Computed values

1. gallium(III) nitride (space group P63mc), Al_Ga at a c-type screw threading dislocation, pure screw, b = [0001] along its own line, minimum-energy core found, single defect in a cell 10.4 Å long along the line: r²SCAN (remark: this method missed its lab check in Si) binding energy to the dislocation (positive = attractive) at a Fermi level 1.02 eV above the VBM 0.08 eV, binding energy to the dislocation (positive = attractive) at a Fermi level 2.25 eV above the VBM 0.08 eV
2. Si (space group Fd-3m), interstitial Co at the 30° Shockley partial, Burgers vector 1/6⟨112⟩, line along ⟨110⟩, glide plane (111), core structure: glide set, with its core atoms paired along the line, one defect per 15.4 Å of line: r²SCAN (remark: this method missed its lab check; for the charge and state that HSE06 prefers) Eb to the dislocation (q = +1, Eb > 0 attractive) 0.14 eV, Eb to the dislocation (q = 0, Eb > 0 attractive) 0.64 eV, Eb to the dislocation (q = -1, Eb > 0 attractive) 0.92 eV
3. metallic rhodium (space group Fm-3m), scandium replacing rhodium at the pure edge (1/2)⟨110⟩ dislocation, slip vector 1/2⟨110⟩ on (111), line sense along ⟨112⟩, one defect per 9.3 Å of dislocation length: r²SCAN on PBEsol geometries (remark: this method missed its lab check in other metals) defect–dislocation binding energy, positive for attraction 0.65 eV
4. copper (space group Fm-3m), F_i at the pure edge dislocation, b = (1/2)⟨110⟩,, slip vector 1/2⟨110⟩ on (111), line sense along ⟨112⟩, one defect per 8.7 Å of dislocation length: r²SCAN on PBEsol geometries (remark: this method missed its lab check) defect–dislocation binding energy, positive for attraction 1.13 eV
5. AlN (space group P63mc), In on Al's site at the threading screw (c-type) dislocation, Burgers vector [0001], line along [0001], lowest core structure found, one defect per 10.0 Å of line: HSE06 on r²SCAN geometries (remark: the same calculation in r2SCAN missed its lab check in Si) binding energy to the dislocation (positive = attractive) at a Fermi level 1.8 eV above the VBM 2.08 eV, binding energy to the dislocation (positive = attractive) at a Fermi level 3.94 eV above the VBM 2.73 eV
6. molybdenum (space group Im-3m), substitutional Ta on the Mo site at the 1/2⟨111⟩ screw dislocation, b = 1/2⟨111⟩, line direction ⟨111⟩, defect spacing of 8.1 Å along the line: GGA-PBEsol (remark: the same calculation in r2SCAN missed its lab check in other metals; only the best place tried, as it's hardly bound or is repelled) defect–dislocation binding energy, positive for attraction 0.00 eV
7. ruthenium metal (space group P63/mmc), Zn_Ru at an edge ⟨a⟩ dislocation with a prismatic glide plane, 1/3⟨11-20⟩(1-100) slip system, line direction ξ = [0001], 1 defect per 8.5 Å of line length: r²SCAN on PBEsol geometries (remark: this method missed its lab check in other metals) defect–dislocation binding energy, positive for attraction 1.11 eV
8. iridium (space group Fm-3m), Ga_Ir at the 60° 1/2⟨110⟩ dislocation, slip vector 1/2⟨110⟩ on (111), line sense along ⟨110⟩, one defect per 8.1 Å of dislocation length: RPBE on PBEsol geometries (remark: the same calculation in r2SCAN missed its lab check in other metals) defect–dislocation binding energy, positive for attraction 0.57 eV
9. GaAs (space group F-43m), S on As's site at the As core of the 90° Shockley partial, Burgers vector 1/6⟨112⟩, line along ⟨110⟩, glide plane (111), core structure: glide set, with the double-period reconstruction, one defect per 16.0 Å of line: r²SCAN (remark: this method missed its lab check in Si; includes the potential of a charged line, which depends on the cell) binding energy to the dislocation (positive = attractive) at a Fermi level 0.2 eV above the VBM 0.23 eV, binding energy to the dislocation (positive = attractive) at a Fermi level 0.82 eV above the VBM 1.88 eV
10. GaP (space group F-43m), Sn on Ga's site at the Ga core of the Lomer edge dislocation, Burgers vector 1/2⟨110⟩, line along ⟨110⟩, glide plane (001), core structure: 5/7 ring, one defect per 15.4 Å of line: dielectric-dependent r²SCAN hybrid on r²SCAN geometries (remark: the same calculation in r2SCAN missed its lab check in Si; includes the potential of a charged line, which depends on the cell; the crystal between the cell's cores is strongly sheared) Eb to the dislocation (q = +1, Eb > 0 attractive) 0.96 eV
11. silicon carbide (space group P63mc), vacant C site at the C-core 30° Shockley partial on the (0001) plane, 4H polytype, Burgers vector 1/3⟨1-100⟩, line along ⟨11-20⟩, glide plane (0001), core structure: glide set, with its core atoms paired along the line, one defect per 12.3 Å of line: HSE06 on r²SCAN geometries (remark: the same calculation in r2SCAN missed its lab check in Si) binding energy to the dislocation (positive = attractive) at a Fermi level 0.46 eV above the VBM 1.87 eV, binding energy to the dislocation (positive = attractive) at a Fermi level 2.39 eV above the VBM 3.55 eV
12. Al (space group Fm-3m), Mg on Al's site at the 1/2⟨110⟩ 60° dislocation, Burgers vector 1/2⟨110⟩, line along ⟨110⟩, glide plane (111), one defect per 8.5 Å of line: GGA-PBEsol (remark: the same calculation in r2SCAN missed its lab check) defect–dislocation binding energy, positive for attraction 0.18 eV
13. cobalt (space group P63/mmc), Sn_Co at an edge ⟨a⟩ dislocation with a prismatic glide plane, 1/3⟨11-20⟩(1-100) slip system, line direction ξ = [0001], 1 defect per 8.2 Å of line length: r²SCAN on RPBE geometries (remark: this method missed its lab check in other metals; this method wrongly puts fcc cobalt below hcp) defect–dislocation binding energy, positive for attraction 1.47 eV
14. tungsten (space group Im-3m), interstitial hydrogen atom at a ⟨100⟩-type edge dislocation, dislocation with b = ⟨100⟩ lying along ⟨011⟩ in the (011) slip plane, defect–image distance 8.9 Å along the line: r²SCAN on PBEsol geometries (remark: this method missed its lab check) defect–dislocation binding energy, positive for attraction 1.33 eV
15. germanium (space group Fd-3m), Ge vacancy at the 90° Shockley partial dislocation, Burgers vector 1/6⟨112⟩, line along ⟨110⟩, glide plane (111), core structure: glide set, with the double-period reconstruction, one defect per 16.1 Å of line: HSE06 on r²SCAN geometries (remark: the same calculation in r2SCAN missed its lab check in Si; an electronic state is unsure) segregation energy from the bulk (charge state -2) to the dislocation core (charge state -1), Fermi level at mid-gap, sign chosen so that positive means attraction 1.57 eV, Eb to the dislocation (q = 0, Eb > 0 attractive) 1.71 eV, Eb to the dislocation (q = -1, Eb > 0 attractive) 1.61 eV, Eb to the dislocation (q = -2, Eb > 0 attractive) 1.49 eV